DFT results

## V3Tc2 (I4/mmm), (105) surface
r²SCAN results
work function Φ: 4.69 eV

## Al3AsP2 (No. 157)
r²SCAN+rVV10 results
magnetic moment: 0.00 μ_B/atom